Computed values

* WMoSi4 [#65], neutral Mo vacancy, pure-element reservoirs, 36-atom supercell: PET-OMAD-S (machine-learned potential) ΔEf 3.8 eV
* manganese metal [#225], neutral C at an interstitial site, pure-element reservoirs, 27-atom supercell: PBE (remark: doubtful) ΔEf -0.2 eV
* SrPt2 [Fd-3m], neutral Sr vacancy, 24-atom cell, Pt-rich: r2SCAN ΔEf -0.8 eV
* HfTi2NbN4 [#156], neutral Nb vacancy, pure-element reservoirs, 32-atom supercell: PET-OMat-S (machine-learned potential) ΔEf 3.0 eV
* Pb2SeTe [#1], neutral Pb vacancy (site 6 of 6), pure-element reservoirs, 24-atom supercell: PBEsol ΔEf 2.1 eV
* ferrous iodide [#164], neutral Fe vacancy, supercell size: 24 atoms, chemical potential limit: I-rich: rev-vdW-DF2 ΔEf -1.2 eV
* TaWS4 [#187], neutral S vacancy (next to 3 Ta), pure-element reservoirs, 24-atom supercell: LDA (remark: doubtful: it includes the strain energy of another functional's geometry) ΔEf 3.0 eV
* TiMoN2 [Pmm2], neutral Ti vacancy, 32-atom cell, from the pure elements: LDA (remark: doubtful: it includes the strain energy of another functional's geometry) ΔEf 6.0 eV
* A15 niobium-germanium [#223], neutral Nb vacancy, supercell size: 32 atoms, chemical potential limit: Nb-rich: PET-OMat-S (machine-learned potential) ΔEf 1.9 eV
* Hf2TiC3 [#164], neutral Ti vacancy, pure-element reservoirs, 24-atom supercell: r2SCAN ΔEf 9.6 eV
* Al5P4As [#160], neutral P-on-Al antisite (site 2 of 5), pure-element reservoirs, 70-atom supercell: r²SCAN+rVV10 (remark: doubtful: it includes the strain energy of another functional's geometry) ΔEf 3.2 eV
* WMoAl10 [#149], neutral Mo-on-Al antisite (site 2 of 5), pure-element reservoirs, 48-atom supercell: SevenNet-0 (machine-learned potential) ΔEf -0.6 eV